Sn3Ge3SeSTe4 (space group Cm); PET-OMat-S (machine-learned potential); B0: 29 GPa
AgIn3Ga2S4Se4 (space group No. 81); PBEsol+D3 (remark: doubtful: it includes the strain energy of another functional's geometry); mixing energy relative to AgIn5S4Se4 and AgGa5S4Se4 in the P-42m structure: -1.689 meV atom⁻¹
NiAu3In2 (space group No. 164); r²SCAN; lowest q = 0 optical phonon frequency ν_opt (minus sign if imaginary): -31.57 cm-1
GaIn4As3Sb2 (space group R3m); r²SCAN; lowest q = 0 optical phonon frequency ν_opt (minus sign if imaginary): 28.43 cm-1
CdGaBiTe (space group No. 160); r²SCAN; theoretical E_gap: 0.00 eV
LaIrGe (space group No. 109); SCAN+rVV10; electronic density of states near the Fermi level (within about 0.2 eV): 0.400 states/eV per atom
ordered Cd0.8Zn0.2S0.2Te0.8 (space group No. 160), biaxial ε∥ = -1%, (11-20) plane; HSE06; theoretical E_gap: 1.17 eV
ZnInGaTe4 (space group No. 82); PET-OMAD-S (machine-learned potential); atomic volume: 31.0 Å³/atom
La2MgZnN (space group No. 123); r²SCAN; lowest q = 0 optical phonon frequency ν_opt (minus sign if imaginary): -68.19 cm-1
ordered Rb0.5K0.5BrF (space group No. 63), biaxial ε∥ = +1.5%, (100) plane; HSE06; theoretical E_gap: 3.26 eV
In2GeI4 (space group C2/m); BEEF-vdW; theoretical E_gap: 0.99 eV
CaMg3H4As4 (space group No. 3); r²SCAN (remark: doubtful: it relaxed to a cell whose proportions differ from the given one's by over 8%); electron effective mass m*: 0.27 m₀
MgBeGe2P4 (space group No. 82), in the unit cell of MgBeSi2P4; r²SCAN; static dielectric constant ε0: 10.7
ordered MgSn0.5Si0.5N2 (space group No. 121); PET-OMat-S+D3(BJ) (machine-learned potential); atomic volume: 12.1 Å³/atom
VFe3 (space group No. 221), -0.5% uniaxial deformation along [111]; r2SCAN-L (remark: doubtful); atomic volume: 11.8 Å³/atom
Pb2CdSnTe4 (space group No. 99), biaxial ε∥ = -0.8%, (110) plane; r²SCAN; electronic density of states near the Fermi level (within about 0.2 eV): 0.068 states/eV per atom; strain energy: 1.551 meV atom⁻¹; avg. in-plane stress (+ = tension): -0.978 GPa